Calculated properties

| Formula | Symmetry | System | Functional | Remark | Formation energy shift for q = -1 at E_F = E_V under -2% in-plane biaxial strain on (001), energetically preferred orientation [meV] |
|---|---|---|---|---|---|
| zinc-blende gallium monophosphide | F-43m, No. 216 | Ga vacancy paired with substitutional S on the P site, in its lowest form at each charge | HSE06 | it may have changed its form; not checked against measurements | -328 |